molybdenum pentafluoride (MoF5) in #15, neutral F-site vacancy (V_F) (site 2 of 3), 36-atom cell by HSE06 -> computed widest gap near the Fermi level 2.761 eV, computed gap between filled and empty levels 1.079 eV, net spin moment of the cell 7 μB, largest spin moment on one atom 1.134 μB
cadmium(II) iodide (CdI2) in #164, 2D form, 4 layers by HSE06+D3 -> computed band gap 3.33 eV; vs measured: bulk CdI2 (phase not stated): band gap = 3.5 eV
Ca3Ag2 in P4/mbm, (100) surface, 12.0 Å film by HSE06 -> density of states within about 0.2 eV of the Fermi level 0.563 states/eV per atom
Pb2Ti6O in #164 by MACE-MPA-0 (machine-learned potential) -> lowest optical phonon at the zone centre (negative if imaginary) 72.60 cm⁻¹
Sc2PdAg in P4/mmm by PBEsol -> density of states within about 0.2 eV of the Fermi level 0.848 states/eV per atom, mean Fermi velocity 4.516 10⁵ m/s, shear modulus (Hill average) 32.09 GPa, Young's modulus (Hill average) 87.41 GPa, elastic constant C11 133.3 GPa, elastic constant C12 91.65 GPa
MgZn4O5 in Immm by BLYP (remark: doubtful) -> hole mass (harmonic mean over directions) 1.058 m_e
Hf3C2Si in #194 by HSE06 -> elastic constant C33 353.7 GPa, elastic constant C44 154.3 GPa, Poisson's ratio (Hill average) 0.206
δ-Al3Pd2, Pd-site Li (Li_Pd), 1 in 18 by HSE06 -> density of states within about 0.4 eV of the Fermi level 0.209 states/eV per atom
ordered MgS0.25Te0.75 in #25, neutral Mg-site vacancy (V_Mg) (next to 4 Te), 32-atom cell, from the pure elements by AM05 (remark: doubtful: it includes the strain energy of another functional's geometry) -> formation energy 3.89 eV
RuLa in #194, (11-20) slab, 4.9 Å film by PBEsol -> work function 2.27 eV
Cs2SeF2Cl4 in #139 by HSE06 -> lattice constant a 7.288 Å, lattice constant c 10.35 Å
HgSnCs2Br6 in #148 by r2SCAN -> volume 37.0 Å³/atom
CaMn2SnO6 in R3 by HSE06 -> computed gap between filled and empty levels 2.118 eV, largest spin moment on one atom 4.325 μB
ordered In0.5Ga1.5Te5 in #8 by r²SCAN+D3(BJ) -> volume 33.2 Å³/atom
ThBaK2S4 in #10, S-site Cl (Cl_S) (next to 2 Ba, 3 K and 1 Th), 1 in 16 by PET-OMat-S (machine-learned potential) -> substitution energy -0.56 eV
Ga3AlGe4O14 in #1 by r2SCAN -> formation energy -2.08 eV/atom
Zr6MnSn2 in P-62m, neutral Mn-on-Sn antisite, 27-atom cell by PBEsol -> density of states within about 0.4 eV of the Fermi level 1.129 states/eV per atom, spin polarisation near the Fermi level 1.19 %, net spin moment of the cell 2.574 μB, largest spin moment on one atom 3.159 μB
Ni2CoMo in #139, (1 0 0) slab, 8.7 Å film by r2SCAN -> work function 4.72 eV
AgAuScY in #99, (1 1 0) slab, 7.3 Å film by r²SCAN+SOC -> density of states within about 0.2 eV of the Fermi level 0.859 states/eV per atom
CGe3 in Pmmn by PBEsol -> formation energy 0.41 eV/atom
Ca4Cu in Pm-3m by MS-B86bl (remark: doubtful) -> density of states within about 0.4 eV of the Fermi level 0.980 states/eV per atom
Zn10Cu2Sc in #2, neutral Cu-site vacancy (V_Cu), 26-atom cell by r2SCAN -> density of states within about 0.4 eV of the Fermi level 0.358 states/eV per atom
barium disilicide (BaSi2) in #191, (10-11) slab, 14.5 Å film by HSE06 (remark: doubtful: it includes the strain energy of another functional's geometry) -> surface energy 0.29 J/m2
NiPtFe in #5 by HSE06 -> net magnetic moment 1.50 μB/atom